DFT results

* the reaction C6H6* → cyclo[CCHCHCHCHCH]* + H* on Rh(100): optB88-vdW//rev-vdW-DF2 (remark: the same calculation in rev-vdW-DF2 missed its lab check) ETS − EIS, with the adsorbed reactant as initial state 1.46 eV, energy of the activated complex relative to the reactant in the gas phase -1.30 eV
* surface step HF_ads → F_ads + H_ads on C54-TiSi2(111) (Si-terminated) with 15.4 F per nm² preadsorbed, 1.36 nm² cell: optB88-vdW//rev-vdW-DF2 (remark: the same calculation in rev-vdW-DF2 missed its lab check on clean surfaces' barriers; the surface itself rearranges; the layer rearranges into a lower form than its reference; the layer has a lower arrangement that the search missed; counts from the reactant's rearranged layer; may include a further rebuilding of the surface) ETS − EIS, with the adsorbed reactant as initial state 0.60 eV
* *CF2C(O)O → *CFC(O)O + *F over Ir(100): RPBE//rev-vdW-DF2 ETS − EIS, with the adsorbed reactant as initial state 0.36 eV
* reaction Al(CH3CH(CH2)CH3)* → Al* + CH3CH(CH2)CH3* on Al/Cu-terminated θ-CuAl2(101): r2SCAN+rVV10//rev-vdW-DF2 (remark: the same calculation in rev-vdW-DF2 missed its lab check) ETS − EIS, with the adsorbed reactant as initial state 0.80 eV
* decomposition of surface-bound Al(CH3)F to surface-bound AlF and CH3 on aluminum-terminated NiAl(100): r2SCAN+rVV10//rev-vdW-DF2 (remark: the same calculation in rev-vdW-DF2 missed its lab check) ETS − EIS, with the adsorbed reactant as initial state 0.66 eV
* elementary step Si3H8* → SiH3SiH2* + SiH3* over the Si termination of NbSi2(10-12) in the presence of preadsorbed iodine (5.2 atoms/nm²), 1.53 nm² cell: optB88-vdW//rev-vdW-DF2 (remark: the same calculation in rev-vdW-DF2 missed its lab check on clean surfaces' barriers; an adsorbed state may be short-lived; DFT didn't follow the whole path) ETS − EIS, with the adsorbed reactant as initial state 1.06 eV
* decomposition of Ni(CO)4* to Ni(CO)3* + CO* on I-covered Ni/Si-terminated NiSi(111) at 4.3 I/nm², 1.16 nm² cell: optB88-vdW//rev-vdW-DF2 (remark: the same calculation in rev-vdW-DF2 missed its lab check on clean surfaces' barriers) ETS − EIS, with the adsorbed reactant as initial state 0.62 eV, energy of the activated complex relative to the reactant in the gas phase 0.10 eV
* the reaction Al(CH2CHCH2)(C2H5)2* → Al(CH2CHCH2)(C2H5)* + C2H5* on Al-terminated Ni2Al3(10-11): optB88-vdW//rev-vdW-DF2 (remark: the same calculation in rev-vdW-DF2 missed its lab check; the barrier may be too low, as DFT didn't follow the whole path) ETS − EIS, with the adsorbed reactant as initial state 0.30 eV, energy of the activated complex relative to the reactant in the gas phase -2.09 eV
* dissociation of adsorbed TaF into adsorbed Ta and F on Al-terminated Al3Ta(110) precovered with 8.6 F per nm², 1.4 nm² cell: r2SCAN+rVV10//rev-vdW-DF2 (remark: the same calculation in rev-vdW-DF2 missed its lab check on clean surfaces' barriers; the surface itself rearranges; the layer rearranges into a higher form than its reference, and a lower one may exist; the barrier may be too high, as the path starts above the reactants' lowest state; the saddle has no imaginary mode on a rigid slab) ETS − EIS, with the adsorbed reactant as initial state 2.17 eV
* Mo3Si(110) surface reaction SiH3Cl* → SiH2Cl* + H* (Si-terminated slab, 8.9 at./nm² of preadsorbed Si), 1.35 nm² cell: r2SCAN+rVV10//rev-vdW-DF2 (remark: the same calculation in rev-vdW-DF2 missed its lab check on clean surfaces' barriers) ETS − EIS, with the adsorbed reactant as initial state 0.39 eV, Ea,rev (from separately adsorbed products) 1.48 eV, energy of the activated complex relative to the reactant in the gas phase 0.00 eV
* reaction Sc(acac)2* → Sc(CH3C(O)CHC(CH2)O)(acac)* + H* on Sc/Si-terminated ScSi(010) (axes c < a < b), acac: acetylacetonate: optB88-vdW//rev-vdW-DF2 (remark: the same calculation in rev-vdW-DF2 missed its lab check) ETS − EIS, with the adsorbed reactant as initial state 0.82 eV
* CHCHCHCHCCHCH(ads) → CHCHCHCHC(ads) + C2H2(ads) on η2-phase CuAl(001), Al/Cu-terminated, Miller indices referred to axes b < c < a: RPBE//rev-vdW-DF2 (remark: the surface itself rearranges; only an estimate, as no saddle converged) ETS − EIS, with the adsorbed reactant as initial state 1.98 eV